Computed values

An Al atom (bonded to 2 C and Cl, and to F of the surface) of intact adsorbed AlMe2Cl on α-cristobalite-type SiO2(101) with a surface fluorine concentration of 4.9 × 10¹⁸ atoms m⁻² (coverage 0.61 per nm²) was studied in r2SCAN+rVV10, where its bond distance R(Al–C) equals 1.94 Å, its bond distance R(Al–Cl) equals 2.15 Å, its bond length between adsorbate Al and surface F equals 2.12 Å and its vertical distance above the highest heavy atom of the adsorbate-free surface equals 1.4 Å.